{"compound": "clean β-Si3N4(0001) surface", "system": "band of the torsion of CH3 bonded to N (mixed with the skeletal bend at Si bonded to three C and N; one mode per cell) at the reacting site after the step SiMe3(NMe2) → SiMe3* + NMe2*, A_cell = 1.5 nm²", "method": "rev-vdW-DF2", "remark": "such values missed their lab check in r2SCAN+rVV10; the product may have lower forms; less sure, as it couples to atoms that were held", "harmonic wavenumber [cm-1]": 346}